Calculated properties

According to DFT (r2SCAN), a Zn atom (bonded to 4 O; 2.90 Å from the defect) at interstitial H (charge +1; as a hydroxyl; nearest metals Ga at 2.6 Å, In at 2.6 Å, Zn at 2.6 Å, Zn at 2.9 Å and Ga at 3.2 Å) in am-InGaZnO4 (remark: not checked against measurements; a learned potential made the glass; includes a lasting rearrangement of the glass; without the cell's charged background, about 0.2 eV higher per unit of positive charge; with the core hole its sign may differ) has a Zn 1s XPS binding energy shift (initial-state approximation) referenced to the mean of all Zn sites in the defect-free film of -0.02 eV and an initial-state contribution to the Zn 1s binding energy shift, referenced to the same atom with no defect present of -0.14 eV.